DFT results

* PtTe (space group R-3m), +1.6% biaxial strain in the (0001) plane, other dimensions held: LDA electronic density of states near the Fermi level (within about 0.2 eV) 0.475 states/eV per atom, mean Fermi speed 7.690 10⁵ m/s
* PtCu₅ (space group P4/mmm, No. 123): SG4 electronic density of states near the Fermi level (within about 0.2 eV) 0.359 states/eV per atom